r2SCAN run on bcc W Σ9(114)[1-10] STGB (interstitial B at the boundary), one B atom per 0.21 nm² of boundary, pulled along its normal at 0 K with the lateral lattice held, 34-site bicrystal 4.5 Å across at its narrowest with boundaries 13 Å apart, strain counted from the clean bicrystal's length, tension positive (remark: not fully relaxed) finished: normal stress at 19.5% strain = 31.1 GPa, normal stress at 21% strain = 28.7 GPa
r2SCAN run on the Σ5 (210)[001] symmetric tilt grain boundary in fcc Al, pulled along its normal at 0 K with the lateral lattice held, 32-site bicrystal 4.0 Å across at its narrowest with boundaries 15 Å apart, 450 eV cutoff, strain counted from the clean bicrystal's length, tension positive finished: normal stress at 16.5% strain = 10.7 GPa, normal stress at 17.25% strain = 10.8 GPa